{"formula": "trigonal titanium tantalum gallium carbide Ti₃TaGa₂C₂", "sg": "P3m1", "case": "(112̄0)-oriented surface, 7.6 Å film", "xc": "r²SCAN+SOC", "workfunction [eV]": 3.28}
{"formula": "YRhPdIn", "sg": "F-43m", "case": "(110) surface, 9.4 Å film", "xc": "DFT-LDA", "remark": "doubtful: it includes the strain energy of another functional's geometry", "surface formation energy [J m-2]": 1.39}